DFT results

| Crystal | System | Method | Remark | Energy of the most strongly bound state found relative to the separated reactants [eV] |
|---|---|---|---|---|
| α-AlF3(01-12) at its fivefold site | ligand transfer F* + SiHCl(CH3)2 → Cl* + SiHF(CH3)2, which hands Cl to a top Al atom (originally bonded to 5 F), 1.92 nm² cell | ωB97M-V//r2SCAN+rVV10 | not checked against measurements | -1.74 |